PtEu in P63/mmc
functional: DFT (PBEsol)
energy of formation: -0.93 eV per atom

manganese diselenide in R-3m, lattice fixed to that of MnS2
functional: rev-vdW-DF2
mean distance to the nearest neighbour: 2.400 Å
mean distance from the Se site to its 3 nearest neighbours: 2.402 Å